First-principles data

Formula	Symmetry	Functional	Result
orthorhombic Sb₅O₆(PO₄)	#19	r2SCAN	⟨q_Bader⟩(Sb) 2.00 e; ⟨q_Bader⟩(P) 3.86 e; ⟨q_Bader⟩(O) -1.38 e
tetragonal Mg₂WRh₅B₂	#127	r2SCAN	⟨q_Bader⟩(Mg) 1.64 e; ⟨q_Bader⟩(W) 0.74 e; ⟨q_Bader⟩(Rh) -0.79 e; ⟨q_Bader⟩(B) -0.04 e
cubic La₃FeSn	#221	r2SCAN	⟨q_Bader⟩(La) 1.01 e; ⟨q_Bader⟩(Fe) -1.08 e; ⟨q_Bader⟩(Sn) -1.94 e
tetragonal Rb₂CuCl₂F₂	#139	r²SCAN+U	⟨q_Bader⟩(Rb) 0.87 e; ⟨q_Bader⟩(Cu) 1.24 e; ⟨q_Bader⟩(Cl) -0.68 e; ⟨q_Bader⟩(F) -0.81 e
orthorhombic Pb₅Zr₂Ti₃O₁₅	#25	r2SCAN	⟨q_Bader⟩(Pb) 1.41 e; ⟨q_Bader⟩(Zr) 2.64 e; ⟨q_Bader⟩(Ti) 2.29 e; ⟨q_Bader⟩(O) -1.28 e
Ni2CoTeO6	R3	r²SCAN+U	⟨q_Bader⟩(Ni) 1.34 e; ⟨q_Bader⟩(Co) 1.45 e; ⟨q_Bader⟩(Te) 3.36 e; ⟨q_Bader⟩(O) -1.25 e
monoclinic C₄H₄BrCuO₄PS	#14	r²SCAN+rVV10	⟨q_Bader⟩(Cu) 1.28 e; ⟨q_Bader⟩(H) 0.39 e; ⟨q_Bader⟩(C) -0.28 e; ⟨q_Bader⟩(P) 3.71 e; ⟨q_Bader⟩(O) -1.41 e; ⟨q_Bader⟩(S) 0.30 e
triclinic VS₂I₂	#2	r²SCAN+rVV10	⟨q_Bader⟩(V) 1.44 e; ⟨q_Bader⟩(S) -0.33 e; ⟨q_Bader⟩(I) -0.39 e
Ni6Pt	C2/m	r2SCAN	⟨q_Bader⟩(Ni) 0.09 e; ⟨q_Bader⟩(Pt) -0.56 e
monoclinic K₃CmV₂O₈	#11	r2SCAN	⟨q_Bader⟩(K) 0.86 e; Bader partial charge averaged over Cm sites 2.21 e; ⟨q_Bader⟩(V) 2.21 e; ⟨q_Bader⟩(O) -1.15 e
tetragonal ScTaRh₂	#123	r2SCAN	⟨q_Bader⟩(Sc) 1.54 e; ⟨q_Bader⟩(Ta) 1.20 e; ⟨q_Bader⟩(Rh) -1.37 e
triclinic Sr(ClO₄)₂·4H₂O	#2	r²SCAN+rVV10	⟨q_Bader⟩(Sr) 1.74 e; ⟨q_Bader⟩(H) 0.63 e; ⟨q_Bader⟩(Cl) 3.36 e; ⟨q_Bader⟩(O) -1.12 e
Sr3WO6	P21/c	r2SCAN	⟨q_Bader⟩(Sr) 1.62 e; ⟨q_Bader⟩(W) 3.15 e; ⟨q_Bader⟩(O) -1.33 e
tetragonal ZrNiGe₂	#129	r2SCAN	⟨q_Bader⟩(Zr) 1.56 e; ⟨q_Bader⟩(Ni) -0.29 e; ⟨q_Bader⟩(Ge) -0.64 e
monoclinic K₂TcI₆	#14	r²SCAN+rVV10	⟨q_Bader⟩(K) 0.84 e; ⟨q_Bader⟩(Tc) 1.04 e; ⟨q_Bader⟩(I) -0.45 e
monoclinic C₁₈H₁₄F₄I₂N₄	#12	r²SCAN+rVV10	⟨q_Bader⟩(C) 0.36 e; ⟨q_Bader⟩(H) 0.05 e; ⟨q_Bader⟩(N) -1.27 e; ⟨q_Bader⟩(I) 0.32 e; ⟨q_Bader⟩(F) -0.69 e
triclinic FrCoF₆	#2	r²SCAN+U	⟨q_Bader⟩(Fr) 1.00 e; ⟨q_Bader⟩(Co) 2.14 e; ⟨q_Bader⟩(F) -0.52 e
orthorhombic Ti₃Ta₂Nb₃	#71	r2SCAN	⟨q_Bader⟩(Ti) 0.81 e; ⟨q_Bader⟩(Ta) -0.37 e; ⟨q_Bader⟩(Nb) -0.56 e
monoclinic Tb₂RuGe₂	#12	r2SCAN	⟨q_Bader⟩(Tb) 1.48 e; ⟨q_Bader⟩(Ru) -0.99 e; ⟨q_Bader⟩(Ge) -0.98 e
monoclinic Cu₃MnO₆	#14	r²SCAN+U	⟨q_Bader⟩(Cu) 1.34 e; ⟨q_Bader⟩(Mn) 2.03 e; ⟨q_Bader⟩(O) -1.01 e
CsLiPbCl4	P21/m	r²SCAN+rVV10	⟨q_Bader⟩(Cs) 0.88 e; ⟨q_Bader⟩(Li) 0.89 e; ⟨q_Bader⟩(Pb) 1.34 e; ⟨q_Bader⟩(Cl) -0.78 e
tetragonal AgBiMo₂O₈	#119	r2SCAN	⟨q_Bader⟩(Ag) 0.80 e; ⟨q_Bader⟩(Bi) 2.17 e; ⟨q_Bader⟩(Mo) 2.69 e; ⟨q_Bader⟩(O) -1.04 e
KLiInBr3	P21/m	r²SCAN+rVV10	⟨q_Bader⟩(K) 0.84 e; ⟨q_Bader⟩(Li) 0.89 e; ⟨q_Bader⟩(In) 0.70 e; ⟨q_Bader⟩(Br) -0.81 e
triclinic C₁₆H₂₈N₂NiO₈	#2	r²SCAN+rVV10	⟨q_Bader⟩(N) -1.07 e; ⟨q_Bader⟩(H) 0.05 e; ⟨q_Bader⟩(Ni) 1.25 e; ⟨q_Bader⟩(C) 0.56 e; ⟨q_Bader⟩(O) -1.20 e
tetragonal YFe₄Ga₈	#139	r2SCAN	⟨q_Bader⟩(Y) 1.63 e; ⟨q_Bader⟩(Fe) -0.12 e; ⟨q_Bader⟩(Ga) -0.15 e
trigonal LaY₂S₃	#164	r2SCAN	⟨q_Bader⟩(La) 1.44 e; ⟨q_Bader⟩(Y) 1.78 e; ⟨q_Bader⟩(S) -1.66 e
monoclinic BaAl₄O₇	#15	r2SCAN	⟨q_Bader⟩(Ba) 1.65 e; ⟨q_Bader⟩(Al) 2.57 e; ⟨q_Bader⟩(O) -1.70 e
tetragonal TbFe₄Al₉Si₆	#137	r2SCAN	⟨q_Bader⟩(Tb) 1.44 e; ⟨q_Bader⟩(Fe) -2.52 e; ⟨q_Bader⟩(Al) 1.61 e; ⟨q_Bader⟩(Si) -0.98 e
monoclinic CaW₃O₉	#11	r²SCAN+U	⟨q_Bader⟩(Ca) 1.66 e; ⟨q_Bader⟩(W) 3.01 e; ⟨q_Bader⟩(O) -1.19 e
RhPdGa2	C2/m	r2SCAN	⟨q_Bader⟩(Rh) -0.67 e; ⟨q_Bader⟩(Pd) -0.53 e; ⟨q_Bader⟩(Ga) 0.60 e
triclinic C₁₁H₈IN₃O₂	#2	r²SCAN+rVV10	⟨q_Bader⟩(C) 0.31 e; ⟨q_Bader⟩(H) 0.23 e; ⟨q_Bader⟩(O) -1.24 e; ⟨q_Bader⟩(N) -0.99 e; ⟨q_Bader⟩(I) 0.21 e
C7H9NO3	P21/c	r²SCAN+rVV10	⟨q_Bader⟩(C) 0.30 e; ⟨q_Bader⟩(H) 0.32 e; ⟨q_Bader⟩(O) -1.26 e; ⟨q_Bader⟩(N) -1.21 e